Simulation summary

Crystal, Case, Functional, Remark, non-dissociative adsorption energy (negative if bound) [eV]
Cu(111) (clean surface), "(2,4-dimethylpentadienyl)(ethylcyclopentadienyl)ruthenium adsorbed on a full inhibitor layer of acetic acid (bound by AcOH → C2H3O2* + ½ H2; 6.7 per nm²), less one molecule per cell,, simulation cell cross-section 1.48 nm²", rev-vdW-DF2//r2SCAN+rVV10, not checked against measurements, -0.60
bare TiN(100) slab, "MoCl5 adsorbed on a full inhibitor layer of 1-octanethiol (bound by OctSH → C8H17S* + ½ H2; 5.6 per nm²), simulation cell cross-section 1.78 nm²", rev-vdW-DF2//r2SCAN+rVV10, not checked against measurements, -0.67
amorphous HfO2 with 6.7 OH per nm², "tris(cyclopentadienyl)lanthanum adsorbed on a full inhibitor layer of (dimethylamino)trimethylsilane (bound by SiMe3(NMe2) + H* → SiC3H9* + C2H7N; 2.5 per nm²), less one molecule per cell,, 1.19 nm² cell", optB88-vdW//r2SCAN+rVV10, not checked against measurements; one patch of a glass that a learned potential made, -1.52
"Ru(0001), with a quarter layer of O in hcp hollows (2×2)", "tetrakis(dimethylamido)hafnium adsorbed on a full inhibitor layer of aniline (bound by aniline → C6H6N* + ½ H2; 4.0 per nm²), 1.76 nm² cell", rev-vdW-DF2//r2SCAN+rVV10, not checked against measurements, -0.61
amorphous Al2O3 with 7.2 OH per nm², "trimethylindium adsorbed on a full inhibitor layer of aniline (bound by aniline + OH* → C6H6N* + H2O; 4.5 per nm²), 1.11 nm² cell", ωB97M-V//r2SCAN+rVV10, not checked against measurements; one patch of a glass that a learned potential made; the slab has a lower form, -0.54
W(110) (clean surface), "Mo(CO)6 adsorbed on a full inhibitor layer of trimethoxy(phenyl)silane (bound by SiPh(OMe)3 → SiC9H13O3* + ½ H2; 1.3 per nm²), less one molecule per cell,, simulation cell cross-section 1.48 nm²", rev-vdW-DF2//r2SCAN+rVV10, not checked against measurements; the adsorbed molecule has taken so much charge that it has all but reacted, -4.59
bare Mo(110), "MoCl5 adsorbed on a full inhibitor layer of butyltrihydroxysilane (bound by Si(nBu)(OH)3 → SiC4H11O3* + ½ H2; 5.2 per nm²), less one molecule per cell,, 1.54 nm² cell", optB88-vdW//r2SCAN+rVV10, "not checked against measurements; includes a rearrangement of the surface; the adsorbed precursor is ionized, so this holds only at about one per cell; the reference layer relaxed to a lower form", -1.74
"amorphous WO3 slab with a surface OH density of 4.1 per nm², modeling the native oxide on tungsten", "HfCl4 adsorbed on a full inhibitor layer of 3-hexyne (bound by hexyne + H* → C6H11*; 2.7 per nm²), simulation cell cross-section 1.46 nm²", optB88-vdW//r2SCAN+rVV10, not checked against measurements; one patch of a glass that a learned potential made, -0.63
Rh(111) (clean surface), "MoO2Cl2 adsorbed on a full inhibitor layer of (dimethylamino)trimethylsilane (bound by SiMe3(NMe2) → SiC5H14N* + ½ H2; 2.0 per nm²), less one molecule per cell,, simulation cell cross-section 0.99 nm²", r2SCAN+rVV10, not checked against measurements; r2SCAN+rVV10's magnetism here may be an artefact, -2.78
"bare cubic TaN(100), distorted", "tetrakis(dimethylamido)hafnium adsorbed on a full inhibitor layer of 3-hexyne (bound by hexyne → C6H9* + ½ H2; 3.2 per nm²), less one molecule per cell,, 1.54 nm² cell", rev-vdW-DF2//r2SCAN+rVV10, not checked against measurements; its electronic state is in doubt; the ideal slab's distortion is peculiar to this cell, -0.87
Si(100)-(2×1):H with one H per dimer atom, "tetraisopropoxohafnium adsorbed, simulation cell cross-section 2.36 nm²", optB88-vdW//r2SCAN+rVV10, not checked against measurements, -1.04
amorphous SiO2 with 4.1 OH per nm², "bis(cyclopentadienyl)dihydridomolybdenum adsorbed on a full inhibitor layer of acetic acid (bound by AcOH + OH* → C2H3O2* + H2O; 3.4 per nm²), 1.45 nm² cell", optB88-vdW//r2SCAN+rVV10, not checked against measurements; one patch of a glass that a learned potential made; the slab has a lower form, -0.95
a-MoO3 surface (4.1 OH nm⁻²) representing the native oxide of molybdenum, "bis(ethylcyclopentadienyl)ruthenium adsorbed on a full inhibitor layer of 3-hexyne (bound by hexyne + H* → C6H11*; 2.7 per nm²), less one molecule per cell,, simulation cell cross-section 1.46 nm²", HSE06-D3(BJ)//r2SCAN+rVV10, not checked against measurements; one patch of a glass that a learned potential made, -0.84